First-principles data

r2SCAN meta-GGA run on scheelite-type sodium bismuth double tungstate (No. 82) finished: magnetization M = 0.00 Bohr magnetons per atom
linear response in r2SCAN run on B1 Si2 Ti6 (No. 189), spin-orbit: if heavy finished: electron-phonon coupling parameter λ_el-ph = 0.20
Boltzmann equation in PET-MAD, on a structure that the potential relaxed and DFT didn't run on Al3 La1 O8 Pb2 (No. 224), temperature: 300 finished: κ_C/(κ_P + κ_C) at 300 K (phonon BTE, ML potential) = 36.00 %, four-phonon scattering rate normalized to the total rate for heat-carrying phonons at 300 K (BTE with MLP force constants) = 6.0 %, phonon mean free path at 50% cumulative lattice thermal conductivity at 300 K (BTE, machine-learning potential) = 10.8 nm, phonon thermal conductivity along a at 300 K from the BTE with MLIP force constants = 2.16 W/mK, MLIP-BTE κ_l ∥ b at 300 K = 2.16 W/mK, MLIP-based BTE lattice thermal conductivity along c at 300 K = 2.16 W/mK
r2SCANh run on Na2CuTiO4 (P-1) (remark: the magnetic order is undecided) finished: largest site-resolved magnetic moment = 0.71 μB, spontaneous magnetization = 0.00 T, min(E_non-FM) − E_FM = 0.0 meV per magnetic atom